compound	space group	case	method	result
titanium orthosilicate (TiSiO$_{4}$)	F$\bar{4}$3m	lattice fixed to that of SnSiO$_{4}$	PBEsol	VRH shear modulus G 31.72 GPa; VRH-averaged elastic modulus E 84.14 GPa; elastic tensor component C$_{11}$ 110.6 GPa; elastic tensor component C$_{12}$ 65.74 GPa; elastic tensor component C$_{44}$ 40.01 GPa
Pb$_{3}$HgMgTe$_{5}$	R3m	uniaxial ε_[0001] = +2.4%, ε$_{⊥}$ = 0	PET-OMat-S (machine-learned potential)	ΔE vs. the undeformed cell 3.169 meV per atom; axial stress under uniaxial loading (tensile positive) 1.328 GPa